With DFT (PBEsol), we obtain for the (101) Hf4NiP surface (P4/mcc) (8.0 Å film) a surface energy γ of 2.1 J/m2.
Calculations on the (001) Ni3Al4 surface (C2/m) (9.1 Å film) with DFT-LDA (remark: doubtful: it includes the strain energy of another functional's geometry) yield a surface energy γ of 1.7 J/m2.
With DFT (PBEsol), we obtain for the (11-20) In4GaP3As2 surface (R3m) (4.2 Å film) a surface energy γ of 0.5 J/m2.
With PW91, we obtain for the (11-20) surface of InAlPSb (R3m) (8.6 Å film) (remark: doubtful: it includes the strain energy of another functional's geometry) a surface energy γ of 0.6 J/m2.
Calculations on the (100) ordered Zr0.5Ti0.5O2 surface (Pmma) (9.7 Å film) with r2SCAN meta-GGA yield a surface energy γ of 0.9 J/m2.
With DFT (PBEsol), we obtain for the (110) face of InP (indium phosphide) (4.2 Å film) a surface energy γ of 0.6 J/m2. Measurements on it find a surface energy of 0.86 J/m² ((110) face, fracture surface energy).
With DFT-LDA, we obtain for the (010) Ge5SSe2Te2 surface (Cm) (8.0 Å film) (remark: doubtful: it includes the strain energy of another functional's geometry) a surface energy γ of 0.4 J/m2.
With SevenNet-0 (machine-learned potential), we obtain for the (100) NbCoNiSi2 surface (I-4m2) (7.1 Å film) a surface energy γ of 1.9 J/m2.
Calculations on the (010) surface of TaNbAsP (Imm2) (3.4 Å film) with DFT (PBE) yield a surface energy γ of 1.8 J/m2.
With SevenNet-l3i5 (machine-learned potential), we obtain for the (001) face of AgP2 (silver diphosphide) (P21/c) (10.7 Å film) a surface energy γ of 0.6 J/m2.
Calculations on the (11-20) surface of Zn2SSe (R3m) (3.9 Å film) with DFT (PBE) yield a surface energy γ of 0.4 J/m2.
Calculations on the (100) MnP-type platinum silicide surface (11.3 Å film) with DFT (PBE) yield a surface energy γ of 1.4 J/m2.
Calculations on the (001) RuRh surface (C2/m) (9.2 Å film) with PET-MAD-S 1.6 (machine-learned potential) yield a surface energy γ of 2.7 J/m2.
With PET-OMat-S (machine-learned potential), we obtain for the (100) FeCoN surface (Pmn21) (5.6 Å film) a surface energy γ of 1.6 J/m2.
With DFT-LDA, we obtain for the (010) face of CaZrS3 (calcium zirconium sulfide) (Pnma) (5.5 Å film) (remark: doubtful: it includes the strain energy of another functional's geometry) a surface energy γ of 1.1 J/m2.
With MACE-MPA-0 (machine-learned potential), we obtain for the (110) MgAgAs-type hafnium nickel tin surface (4.3 Å film) a surface energy γ of 1.6 J/m2.
Calculations on the (111) L12 Pt3Zn surface (8.9 Å film) with LDA (VWN) (remark: doubtful: it includes the strain energy of another functional's geometry) yield a surface energy γ of 1.9 J/m2.
With EAM (force field), we obtain for the (10-10) hcp cobalt surface (12.8 Å film) a surface energy γ of 2.4 J/m2. In experiments on Co (β (HCP), P63/mmc), the mean surface energy is 2.1 J/m².
Calculations on the (100) NiAgCu2 surface (I-4m2) (3.7 Å film) with PET-OMat-S (machine-learned potential) yield a surface energy γ of 1.3 J/m2.
With PET-OMAD-S (machine-learned potential), we obtain for the (11-20) In2GaAs3 surface (P3m1) (6.4 Å film) a surface energy γ of 0.5 J/m2.
Calculations on the (110) V2MnFe surface (P4/mmm) (8.0 Å film) with DFT (PBEsol) yield a surface energy γ of 3.0 J/m2.
With PBE+D3, we obtain for the (11-20) InAlAsSb surface (R3m) (8.7 Å film) (remark: doubtful: it includes the strain energy of another functional's geometry) a surface energy γ of 0.7 J/m2.
With PET-OMAD-S (machine-learned potential), we obtain for the (110) surface of fluorite-type Al2Cu (Fm-3m) (6.1 Å film) a surface energy γ of 1.4 J/m2.
With PET-OMat-S (machine-learned potential), we obtain for the (111) L12 Fe3Ni surface (4.0 Å film) a surface energy γ of 2.2 J/m2.